a free-standing (001) film of 6 cation layers cut from antipolar orthorhombic (Pbca) Hf0.5Zr0.5O2, indexed on a 10.0 × 5.2 × 5.1 Å cell, Hf and Zr in alternate planes, bare, doped with 2 Gd for Hf and 1 O vacancy per 53 Å² cell, dopants in the second cation layer by PBEsol on r²SCAN+rVV10 geometries (remark: not checked against measurements; includes a lasting rearrangement of the host) -> dopant formation energy with bixbyite Gd$_{2}$O$_{3}$ as source and monoclinic HfO$_{2}$ as sink -0.406 eV per Gd, vacuum-level step change ΔΔE_vac (doped minus undoped, dopant side minus opposite side) 1.04 eV
substrate-free ultrathin film of anatase-type TiO$_{2}$ (parent space group I41/amd, (101) orientation, 6 cation layers), 2x1 cell, bare film, Gd-doped at 2 Ti sites with 1 O vacancy, cell area 39 Å², dopants in the 2nd cation layer by PBEsol on r²SCAN+rVV10 geometries (remark: not checked against measurements) -> solution energy (taking up bixbyite Gd2O3 and giving off rutile TiO2) 0.757 eV per Gd, vacuum-level step change ΔΔE_vac (doped minus undoped, dopant side minus opposite side) -0.47 eV